Simulation summary

Compound, Case, Functional, Remark, Morse-corrected vibrational frequency [1/cm]
β-Si3N4(0001) with 6.0 NH2/nm² and 6.0 NH/nm², "band of the N-H stretch of weakly hydrogen-bonded NH bonded to two Si (2 modes per cell) at the reacting site before the step N-H* + MoF6 → N-MoF5* + HF, 1.5 nm² per periodic cell", r²SCAN+rVV10, such values missed their lab check in r2SCAN+rVV10; rough for a hydrogen-bonded group, 3221
α-cristobalite SiO2(101) surface with 4.9 single silanol groups per nm², "band of the O-H stretch of weakly hydrogen-bonded OH bonded to Si (one mode per cell) at the reacting site after the step O-HfCl3* + N2H4 → O-HfCl2(NHNH2)* + HCl (earlier: HfCl4 binds at O-H and loses Cl as HCl), 1.6 nm² per periodic cell", r²SCAN+rVV10, such values missed their lab check in r2SCAN+rVV10; the product may have lower forms; rough for a hydrogen-bonded group, 3540